formula; space group; system; functional; result
monoclinic GaN₂Sc; C2/m, #12; -; PET-MAD-S 1.6+D3(BJ) (machine-learned potential); volume 10.3 Å³/atom
InS; P63/mmc; started as NiAs type; PBE+D3(BJ); "density of states within about 0.2 eV of the Fermi level 0.319 states/eV per atom; mean Fermi velocity 7.339 10⁵ m/s; energy relative to the P63/mmc structure 115.7 meV/atom"
trigonal HfPtS₂Se₂; P3m1, #156; -1% [11̄00] uniaxial strain; PBE0@PBE; computed smallest direct gap 2.772 eV
CuAu-ordered AlAs₂Ga; -; +1.5% [100] uniaxial strain; LDA; computed smallest direct gap 0.940 eV
monoclinic Cd₂S₃SeSn₂; Cm, #8; -; HSE06@PBE; computed band gap 0.59 eV
rhombohedral MoNiSi₂V₂; R3m, #160; -; PET-OMat-S (machine-learned potential); volume 14.1 Å³/atom
Li2SnMoO6; R-3; -4.5% biaxial strain in the (0001) plane, other dimensions held; LDA; "mean distance to the nearest neighbour 1.844 Å; shortest distance from O to its first shell of neighbours 1.820 Å; longest distance from O to its first shell of neighbours 2.004 Å"
cubic HfO₆Pb₂Ti; Fm3̄m, #225; -1.2% [110] uniaxial strain; SevenNet-0 (machine-learned potential); "energy relative to the unstrained cell 0.961 meV/atom; uniaxial stress, positive in tension -2.015 GPa"